1. amorphous In-Zn oxide (In:Zn = 1:1), O atom (bonded to 1 In and 3 Zn at 1.98 to 2.16 Å), defect-free, quenched sample 3: r²SCAN (remark: such values missed their lab check; a learned potential made the glass; the sign means little, as η is near 1) quadrupole coupling C_Q of ¹⁷O -2.14 MHz, field-gradient asymmetry η 0.90
2. a-InGaZnO4 at a low density of 4.75 g/cm³, O atom (bonded to 2 In and 1 Zn; 3.36 Å from the defect) at an O vacancy (charge 0; the missing O was bonded to 2 In and 1 Ga; nearest metals In at 1.7 Å, Ga at 1.7 Å, In at 1.8 Å, Zn at 3.4 Å and In at 3.8 Å): LAK on r²SCAN geometries (remark: such values missed their lab check; a learned potential made the glass) quadrupole coupling C_Q of ¹⁷O 2.94 MHz
3. a-InGaZnO (In:Ga:Zn = 4:2:3), O atom (neighbours In at 2.16 Å (which has 5 O), In at 2.27 Å (5 O), In at 2.29 Å (6 O), In at 2.38 Å (6 O); 2.02 Å from the defect) at an O vacancy (charge +2; the missing O was bonded to 3 In and 1 Ga; nearest metals In at 2.0 Å, In at 2.4 Å, In at 2.7 Å, Ga at 2.9 Å and In at 3.2 Å): r²SCAN (remark: such values missed their lab check; a learned potential made the glass) quadrupole coupling C_Q of ¹⁷O 1.47 MHz, field-gradient asymmetry η 0.12
4. am-Ga2O3, O atom (neighbours Ga at 1.85 Å (which has 5 O), Ga at 1.88 Å (4 O), Ga at 1.90 Å (4 O); 2.42 Å from the defect) at an O vacancy holding one H (charge -1; as H on metal; the missing O was bonded to 4 Ga; nearest metals Ga at 1.9 Å, Ga at 2.1 Å, Ga at 2.2 Å, Ga at 2.3 Å and Ga at 3.2 Å): r²SCAN (remark: such values missed their lab check; a learned potential made the glass; metals trap two of the electrons, and in HSE06 such forms are almost never as stable as charge +1) quadrupole coupling C_Q of ¹⁷O 7.38 MHz, field-gradient asymmetry η 0.14
5. a-InGaZnO (In:Ga:Zn = 1:3:2), O atom (bonded to 1 In and 2 Ga at 1.85 to 2.22 Å), melt-quench model no. 7, without defects: r²SCAN with semicore states (remark: such values missed their lab check; a learned potential made the glass) quadrupole coupling C_Q of ¹⁷O 3.05 MHz
6. a-InGaZnO (In:Ga:Zn = 3:1:2), O atom (bonded to 2 In and 2 Zn; to 2 In and 1 Zn without the defect; 3.66 Å from the defect) at interstitial H (charge +1; as a hydroxyl; nearest metals Zn at 2.4 Å, In at 2.7 Å, In at 2.7 Å, In at 2.7 Å and Ga at 3.4 Å): HSE06 on r²SCAN geometries (remark: such values missed their lab check; a learned potential made the glass) quadrupole coupling C_Q of ¹⁷O -2.60 MHz
7. a-InGaZnO (In:Ga:Zn = 2:1:2), O atom (bonded to 2 In and 2 Zn; 3.44 Å from the defect) at interstitial H (charge -1; as a hydroxyl; nearest metals In at 2.6 Å, Zn at 2.7 Å, In at 2.7 Å, In at 2.7 Å and In at 2.8 Å): LAK on r²SCAN geometries (remark: such values missed their lab check; a learned potential made the glass; it may ionize in a larger cell; metals trap two of the electrons, and in HSE06 such forms are almost never as stable as charge +1; includes a lasting rearrangement of the glass) quadrupole coupling C_Q of ¹⁷O -1.54 MHz
8. amorphous In-Ga-Zn oxide (In:Ga:Zn = 2:2:1), O atom (bonded to 1 In, 1 Ga and 2 Zn; 3.42 Å from the defect) at interstitial H (charge -1; as a hydroxyl; nearest metals Zn at 2.5 Å, In at 2.6 Å, In at 2.6 Å, Zn at 2.9 Å and Ga at 3.0 Å): r²SCAN (remark: such values missed their lab check; a learned potential made the glass; metals trap two of the electrons, and in HSE06 such forms are almost never as stable as charge +1; includes a lasting rearrangement of the glass) quadrupole coupling C_Q of ¹⁷O 1.88 MHz, field-gradient asymmetry η 0.46
9. a-InGaZnO (In:Ga:Zn = 5:1:6), O atom (bonded to 2 In and 1 Zn at 1.95 to 2.18 Å), melt-quench model no. 1, without defects: HSE06 on r²SCAN geometries (remark: such values missed their lab check; a learned potential made the glass) quadrupole coupling C_Q of ¹⁷O 5.58 MHz
10. amorphous In-Ga oxide (In:Ga = 1:2), O atom (bonded to 1 In and 2 Ga; 3.25 Å from the defect) at interstitial H (charge -1; as a hydroxyl; nearest metals In at 2.6 Å, In at 2.7 Å, Ga at 2.9 Å, Ga at 3.0 Å and Ga at 3.2 Å): HSE06 on r²SCAN geometries (remark: such values missed their lab check; a learned potential made the glass; metals trap two of the electrons, and in HSE06 such forms are almost never as stable as charge +1; includes a lasting rearrangement of the glass) quadrupole coupling C_Q of ¹⁷O 3.44 MHz
11. a-InGaZnO (In:Ga:Zn = 1:2:1), O atom (bonded to 1 In, 1 Ga and 1 Zn at 1.83 to 2.14 Å), melt-quench model no. 3, without defects: r²SCAN with semicore states (remark: such values missed their lab check; a learned potential made the glass) quadrupole coupling C_Q of ¹⁷O 4.79 MHz
12. a-InGaZnO (In:Ga:Zn = 4:1:1), O atom (bonded to 2 In and 2 Ga; 2.94 Å from the defect) at an O vacancy holding one H (charge +1; as H on metal; the missing O was bonded to 3 In and 1 Ga; nearest metals In at 2.2 Å, In at 2.3 Å, Zn at 2.8 Å, In at 2.8 Å and Ga at 3.3 Å): HSE06 on r²SCAN geometries (remark: such values missed their lab check; a learned potential made the glass) quadrupole coupling C_Q of ¹⁷O 4.04 MHz
13. a-InGaZnO (In:Ga:Zn = 10:1:1), O atom (bonded to 3 In and 1 Zn at 2.09 to 2.21 Å), melt-quench model no. 1, without defects: r²SCAN with semicore states (remark: such values missed their lab check; a learned potential made the glass) quadrupole coupling C_Q of ¹⁷O 2.16 MHz
14. a-InGaZnO (In:Ga:Zn = 1:1:4), O atom (bonded to 4 Zn; 3.35 Å from the defect) at an O vacancy holding two H (charge 0; as two H on metals; the missing O was bonded to 1 Ga and 2 Zn; nearest metals Zn at 1.8 Å, Zn at 1.9 Å, Ga at 2.4 Å, Zn at 3.3 Å and Ga at 3.3 Å): LAK on r²SCAN geometries (remark: such values missed their lab check; a learned potential made the glass) quadrupole coupling C_Q of ¹⁷O -1.73 MHz